DFT results

r2SCAN+D3(BJ) gives monoclinic benzene (C₆H₆) (-3% biaxial strain in the (001) plane) a computed Eg^dir of 4.647 eV. DD-RSH-CAM gives NaNbWO₆ (sodium niobium tungsten oxide) [P4̄2₁m] (+1% biaxial strain in the (001) plane, other dimensions held) a computed Eg^dir of 4.952 eV. HSE predicts that RbMgCuTe₂ (rubidium magnesium copper telluride) [I4̄m2] (+3% uniaxial strain along [110], other dimensions held) has a computed Eg^dir of 2.535 eV, an energy difference ΔE with respect to the unstrained lattice of 2.668 meV/atom and a uniaxial stress (tension positive) of 1.002 GPa. LDA predicts that PtZrSnSe₆ (platinum zirconium tin selenide) [P312] has a computed Eg^dir of 0.679 eV. B3LYP gives ZnInAsTe [R3m] a computed Eg^dir of 1.146 eV. HISS predicts that C₁₅H₁₅N₃O₂ [P1̄] (at 3 GPa) has a computed Eg^dir of 2.144 eV and a hole effective mass (harmonic mean over directions) of 1.908 m₀. r2SCANh gives Sc₄AlSiNO₈ [P2₁/c] (on the lattice of Y4AlSiNO8) a computed Eg^dir of 4.877 eV. r2SCAN0 gives CSe₂ (carbon diselenide) [Pnma] a computed Eg^dir of 4.263 eV. HSE predicts that PbSnS2 [Amm2] (on the lattice of PbSnSe2) has a computed Eg^dir of 1.544 eV. HSE gives Ba₂ZnMoO₆ (barium zinc molybdenum oxide) [Fm3̄m] a computed Eg^dir of 3.792 eV. HSE predicts that 2H-barium nickelate (+2% biaxial strain in the (0001) plane) has a computed Eg^dir of 3.218 eV, a hole effective mass (harmonic mean over directions) of 5.065 m₀ and a direction-averaged in-plane stress σip (positive for tension) of 4.013 GPa. LDA gives Mg₂C₃ (magnesium sesquicarbide) [C2/m] a computed Eg^dir of 2.257 eV.